Simulation summary

According to r²SCAN, orthorhombic Gd₂TiO₅ in Pnma has an elongation of the equilibrium crystal habit of 1.21, a flatness of the equilibrium crystal shape of 1.126, an area fraction of the dominant facet family in the Wulff shape of 51 %, a ⟨γ⟩_Wulff of 1.00 J/m2, a nanoparticle formation energy (size 5 nm) of -3.546 eV atom⁻¹ and an equilibrium crystal shape (ECS) sphericity Ψ of 0.88. At the r²SCAN level, a neutral O-site vacancy in monoclinic BaSr₅O₆ in C2/m shows a total magnetic moment change ΔM upon vacancy formation of 0.00 Bohr magnetons. At the r2SCAN+rVV10 level, Cr3Au5 in Cmmm shows a total magnetic moment per atom of 0.59 μB per atom. At the r2SCAN+rVV10 level, monoclinic K₂HfSe₃ in C2/m shows a density ρ of 4.91 g cm⁻³, a decomposition energy (negative if stable) of -56 meV/atom and a cohesion energy of 4.34 eV atom⁻¹. According to r²SCAN, tetragonal ZrNi₄As₂ in P4₂/mnm (remark: the magnetic order is undecided) has a maximum atomic magnetic moment μ_max of 0.13 Bohr magnetons, a magnetisation μ0M of 0.07 T, an abs((N_↑ − N_↓)/(N_↑ + N_↓)) at EF of 9 % and a ferromagnetic stabilization energy relative to the lowest competing magnetic order of 1 meV per magnetic atom. According to RPBE, an orthorhombic Ni₂HfSi(101) slab in Pnma has a RPBE-calculated hydrogen adsorption energy ΔE_H* of -0.54 eV, a RPBE-calculated sulfur adsorption energy ΔE_S* of -2.44 eV and a hydrogen adsorption energy minus sulfur adsorption energy calculated with the RPBE functional of 1.90 eV. According to r²SCAN, a tetragonal Sc₃Si₂(211) slab in P4/mbm (remark: on (211), with the saddle 0.88 eV below the gas) has an energy barrier for dissociating gaseous NH₃ on the surface (r²SCAN) of 0.00 eV. According to GGA-PBEsol, an orthorhombic RuSb(011) slab in Pnma has a surface energy per unit area of 1.45 J/m2. At the r²SCAN level, trigonal KPbIO₆ in P312 shows a single-particle level of the hole polaron measured from the VBM of 1.89 eV and an EST(h⁺) of 0.614 eV. At the r²SCAN level, rhombohedral Y₂Zn₂Te in R3̄m shows a total magnetic moment per atom of 0.00 μB per atom. At the r²SCAN level, monoclinic Rh₄Ga₁₃ in C2/m shows a total magnetic moment per atom of 0.00 μB per atom. At the DD-r2SCANH with spin-orbit coupling level, orthorhombic Rb₂WSe₄ (rubidium tetraselenotungstate) in Pnma shows an excess of the smallest direct bandgap over the fundamental bandgap at the DD-r2SCANH level of 0.00 eV. According to r²SCAN, hexagonal Re₇B₃ in P6₃mc has an E_f of -0.24 eV atom⁻¹. At the r²SCAN level, a Br interstitial defect in orthorhombic Sc₅As₄Te in Immm (remark: with the framework broken) shows an interstitial bromine binding energy of -2.96 eV. According to r²SCAN, a FeB-type YPt(001) slab in Pnma has a surface energy per unit area of 1.30 J/m2. At the DD-RSH-CAM with spin-orbit coupling level, InAl2P3 in Cc shows a calculated E_gap of 2.43 eV.